Computed values

## (001)-oriented intermetallic Ir3Co4 surface in P-1, No. 2, 11.6 Å film
r2SCAN results
remark: doubtful
workfunction: 4.9 eV

## (110)-oriented intermetallic SrRhAuGa2 surface in P4/nmm, No. 129, 6.5 Å film
PET-MAD-S 1.6 (machine-learned potential) results
surface energy: 1.1 J/m2

## (100)-oriented ZnAcAsO surface in P4/nmm, No. 129, 4.1 Å film
PBEsol results
electron affinity: 3.2 eV

## Y8GeAs4S3 in R-3m, neutral As-on-S antisite, 32-atom cell
r2SCAN results
average outward movement of the atoms coordinating the defect site: -0.002 Å
displacement d_max of the most displaced host atom: 0.021 Å

## Cu3AsS2Se2 in Fmm2, No. 42, P_As, 1 in 4
r2SCAN results
a-axis length: 7.554 Å
lattice parameter b: 7.680 Å
unit cell dimension c: 10.73 Å
avg. dopant–NN distance (4 neighbors): 2.203 Å
per-atom volume change ΔV/V0: -1.262 %

## LaTi2Ga4 in I4/mmm, (100) surface, 10.3 Å film
vdW-DF3-opt2 results
workfunction: 4.4 eV

## intermetallic TaFePt2 in I4/mmm, No. 139, neutral Ta_Pt, 36-atom cell, from the pure elements
PBEsol results
E_form: 1.7 eV

## intermetallic ZrRhAu in I4mm, No. 107, Cu_Rh, 1 in 9
HSE06 results
electronic DOS in a window of about ±0.4 eV centered on the Fermi energy: 0.361 states/eV per atom

## niobium vanadium sulfide (NbV2S6) in P-31m, No. 162
MACE-MPA-0 (machine-learned potential) results
remark: doubtful: it includes the strain energy of another functional's geometry
E_mix (ref. VS2 and NbS2, both P-3m1): 17.55 meV/atom

## In7As6Sb in P1, No. 1, S_As (site 5 of 6), 1 in 12
PBEsol results
remark: doubtful
energy of substitution: -0.2 eV

## intermetallic Ti2Cu3Al3 in Pmmm, No. 47, neutral Ti_Al (site 1 of 3), 32-atom cell, from the pure elements
r2SCAN results
E_form: 0.9 eV

## scandium silver germanide (ScAgGe) in P-6m2, No. 187, (11-20)-oriented surface, 4.3 Å film
PET-OMAD-S (machine-learned potential) results
remark: doubtful
surface energy: 1.3 J/m2

## Zr2TaSi2 in P4/mbm, (100) surface, 13.7 Å film
r2SCAN+SOC results
electronic DOS in a window of about ±0.2 eV centered on the Fermi energy: 0.713 states/eV per atom

## Sr4Zn3Si in Pmm2, Ga substituting for Zn (site 1 of 3), 1 in 12
r2SCAN results
a-axis length: 4.399 Å
lattice parameter b: 4.675 Å
unit cell dimension c: 11.93 Å
avg. dopant–NN distance (2 neighbors): 2.562 Å
per-atom volume change ΔV/V0: 0.033 %

## BaAgCuS2 in Cmme
r2SCAN results
remark: doubtful
electron effective mass: 0.52 m_0

## hafnium niobium platinum germanide (HfNbPt2Ge2) in Pmn21, No. 31
MACE-MPA-0 (machine-learned potential) results
incompressibility: 205 GPa